Ga(NMe2)3 adsorbed on bare wurtzite ZnO(10-10), molecular adsorption, coverage 0.75 nm⁻²; HSE06-D3//r2SCAN+rVV10 (remark: not checked against measurements; counts from the monomer, though the vapour can be largely dimers); adsorption energy (negative if bound) -3.41 eV